Computed values

| crystal | symmetry | case | theory | result |
|---|---|---|---|---|
| wurtzite aluminum nitride | - | Ga(Al)-Li(Al), charge +1, spin 3/2, about Cs symmetry, nucleus: Al with 4 N at 1.87 to 1.90 Å, 1.9 Å from the atom with the most spin, mean of 2 alike | DD-PBE0 on HSE06 geometries | quadrupole coupling constant CQ(²⁷Al) 3.90 MHz; spin density integrated over the atom's Voronoi cell -0.003 electrons |
| α-Al2O3 | R-3c | Sc on Al's site, charge -1, spin 1/2, about C1 symmetry, nucleus: Al with 6 O at 1.84 to 2.00 Å, 2.84 Å from the atom with the most spin, mean of 2 alike | hybrid DFT (HSE06) | quadrupole coupling constant CQ(²⁷Al) 2.38 MHz; η 0.63; spin density integrated over the atom's Voronoi cell 0.003 electrons; PAW-sphere s spin population of the atom 0.001 electrons; integrated d spin density inside the atomic PAW sphere 0.001 electrons |